DFT results

crystal, symmetry, system, functional, remark, result
ZnO, -, Mn incorporated on the Zn sublattice, r2SCAN, -, "local magnetic moment on the Mn atom in charge state +1, within its PAW sphere 3.68 Bohr magnetons; local magnetic moment on the Mn atom in charge state 0, within its PAW sphere 4.43 Bohr magnetons"
α-Si3N4, P31c, "Mn on Si's site, on the 6c site with 4 N neighbours at a mean 1.74 Å", r2SCAN, -, "local magnetic moment on the Mn atom in charge state -1, within its PAW sphere 3.55 Bohr magnetons; local magnetic moment on the Mn atom in charge state -2, within its PAW sphere 4.28 Bohr magnetons"
4H-SiC, P63mc, "Mn on C's site, on the 2a site with 4 Si neighbours at a mean 1.89 Å", r2SCAN, -, "local magnetic moment on the Mn atom in charge state 0, within its PAW sphere 1.14 Bohr magnetons"
tetragonal ZrO2, -, interstitial Mn, r2SCAN, a lower state may be missing; this charge state isn't settled, "local magnetic moment on the Mn atom in charge state +7, within its PAW sphere 2.34 Bohr magnetons; local magnetic moment on the Mn atom in charge state +6, within its PAW sphere 2.71 Bohr magnetons; local magnetic moment on the Mn atom in charge state +4, within its PAW sphere 2.67 Bohr magnetons; local magnetic moment on the Mn atom in charge state +3, within its PAW sphere 1.85 Bohr magnetons; local magnetic moment on the Mn atom in charge state +1, within its PAW sphere 3.75 Bohr magnetons; local magnetic moment on the Mn atom in charge state 0, within its PAW sphere 3.14 Bohr magnetons"